Computed values

We ran ωB97M-V//ωB97X-D3(BJ) on gaseous NbH3 (name: niobium trihydride) (remark: a structure keeps a stray imaginary mode) and found that its ground-state multiplicity is 3.
When an O atom (bonded to 1 In, 1 Ga and 2 Zn at 1.90 to 2.17 Å) (the lower in coupling of 2 such) in amorphous InGaZnO4 (a-InGaZnO4) (defect-free, quenched sample 5) is calculated with HSE06 on r²SCAN geometries (remark: such values missed their lab check; a learned potential made the glass), the ¹⁷O QCC (C_Q) is -3.10 MHz.
When Mg-Zr co-doped h-BN-like GaN (16.7% Mg, 16.7% Zr of cation sites), constrained to be planar (stress-free, one quasi-random Ga32Mg8Zr8N48 cell) is calculated with HSE06 on r²SCAN+rVV10 geometries (remark: not checked against measurements), the ΔE_VBM with respect to the wurtzite phase (aligned at anion sites) is 0.45 eV and the CBM offset from the wurtzite phase with alignment at the anions is -0.09 eV.
When an adlayer of atomic Pt on Pt(111) (1.29 nm² cell) is calculated with rev-vdW-DF2 (remark: lies above a mixture of thinner and denser layers in rev-vdW-DF2), the work function Φ at 2.3 nm⁻² is 5.47 eV, the mean atoms-in-molecules (Bader) net charge per adsorbate at 2.3 per square nanometre is -0.04 e, the work function Φ at 4.7 nm⁻² is 5.49 eV, the mean atoms-in-molecules (Bader) net charge per adsorbate at 4.7 per square nanometre is -0.03 e, the work function Φ at 7.0 nm⁻² is 5.60 eV and the mean atoms-in-molecules (Bader) net charge per adsorbate at 7.0 per square nanometre is -0.04 e.
We ran hybrid DFT (HSE06) on C_O-Mg_Si in quartz (silicon dioxide) [P3_221] (charge -1, spin 1/2, about C1 symmetry, nucleus: Si with 4 O at 1.60 to 1.63 Å, 2.9 Å from the atom with the most spin) and found that its spin-up minus spin-down electron count in the atom's Voronoi cell is 0.011 electrons, its atomic s spin population ρs (PAW sphere) is 0.001 electrons, its Np↑ − Np↓ in the atom's PAW sphere is 0.004 electrons and its d-projected spin magnetization within the atom's PAW sphere is 0.004 electrons.
When the reaction O-H* + SiMe3Cl → O-SiMe3* + HCl (SiMe3Cl = chlorotrimethylsilane) on OH-terminated amorphous Al2O3 (7.2 OH nm⁻²) (1.11 nm² cell) is calculated with HSE06-D3(BJ)//r²SCAN+rVV10 (remark: not checked against measurements; one patch of a glass that a learned potential made; other bonds change too; the slab has a lower form), the ΔE_rxn (separated reactants → adsorbed products) is -0.81 eV, the reaction energy to the fully separated products, referenced to the separated reactants is -0.47 eV and the energy of desorption of the volatile product is 0.35 eV.
When the fourth transition state in the aqueous cleavage of the Ge-Ge bond of GeHF2-GeH3 (a cluster model of germanium) by F⁻ (3 further explicit waters, etchant at 1 mol/L, associative path; at this point: H transfer) is calculated with ωB97M-V/SMD//B3LYP-D4, the intrinsic atomic orbital (IAO) charge on the Ge center is 1.61 e and the leaving-germanium IAO charge is -0.15 e.
We ran transition-state theory on HSE06-D3(BJ)//r²SCAN+rVV10 on MoOF4 adsorbed on OH-covered wurtzite CoO(0001) (5.7 bridging OH/nm²) as a model for the native oxide on Co (1.40 nm² cell) (remark: not checked against measurements; includes a rearrangement of the surface) and found that its Ea(molecular desorption, 250 °C) in the Arrhenius rate law is 2.73 eV, its log10 of the molecular desorption rate constant in s⁻¹ at 150 °C is -14.9, its log10 of the molecular desorption rate constant in s⁻¹ at 250 °C is -8.7, its log10 of the molecular desorption rate constant in s⁻¹ at 350 °C is -4.5 and its log10 of the molecular desorption rate constant in s⁻¹ at 450 °C is -1.5.
We ran ωB97M-V//r²SCAN+rVV10 on isopropoxodimethylaluminium adsorbed on amorphous HfO2 with 6.7 OH per nm² (1.19 nm² cell) (remark: not checked against measurements; includes a rearrangement of the surface; one patch of a glass that a learned potential made) and found that its E_ads of the molecule (negative = bound) is -2.90 eV.
We ran r²SCAN+rVV10 on one potassium atom on an unsupported hexagonal BN monolayer with a 21.8° tilt boundary of five- and seven-membered rings, with N-N bonds (at the transition state for passing through) and found that its signed height from the midplane of the layer, positive above is -0.19 Å, its Bader effective charge of K, positive for electron loss is 0.79 e, its m_Hirshfeld(K) is 0.06 Bohr magnetons, its N↑ − N↓ is 1 Bohr magnetons, its d_min(K–N) is 2.26 Å and its d_min(K–B) is 2.50 Å.
When the reaction Ru(acac)2* + H* → Ru(acac)* + Hacac* on Ru(0001) (Hacac: acetylacetone (enol), acac: acetylacetonate) is calculated with optB88-vdW//rev-vdW-DF2 (remark: the same calculation in rev-vdW-DF2 missed its lab check; the saddle is only one stage's, and another may be higher; DFT didn't follow the whole path), the activation barrier from reactants adsorbed at infinite separation is 1.80 eV.
We ran optB88-vdW//rev-vdW-DF2 on the dissociation of adsorbed COOH into adsorbed CO and OH on the Si-terminated TaSi2(10-12) surface (remark: the same calculation in rev-vdW-DF2 missed its lab check; the surface itself rearranges) and found that its transition-state energy relative to the adsorbed reactant is 0.84 eV.